At the harmonic transition-state theory on r2SCAN+rVV10//rev-vdW-DF2 level, the reaction ScCp2Cl* → Sc(cyclo[CCHCHCHCH])CpCl* + H* on Al/Sc-terminated Al3Sc(111) precovered with 15.3 Al per nm² (supercell area of 2.03 nm²) (remark: the same calculation in rev-vdW-DF2 missed its lab check on clean surfaces' barriers; the surface itself rearranges; the layer rearranges into a higher form than its reference, and a lower one may exist; may be too fast, as any rise to the separated fragments isn't counted) shows a lg(k_fwd/s⁻¹) at 200 °C of -0.2, a lg(k_fwd/s⁻¹) at 300 °C of 2.0 and a lg(k_fwd/s⁻¹) at 400 °C of 3.6.